DFT results

A N(O)-V(Mg) pair in rock-salt MgO (charge -1, spin 1, about C2v symmetry, nucleus: Mg with 5 O at 2.03 to 2.15 Å and 1 N at 2.19 Å, 2.19 Å from the atom with the most spin, mean of 4 alike) was studied in PBEsol on HSE06 geometries, where its e²qQ/h for ²⁵Mg equals -1.98 MHz and its integrated spin magnetization in the atom's Voronoi volume equals 0.008 electrons.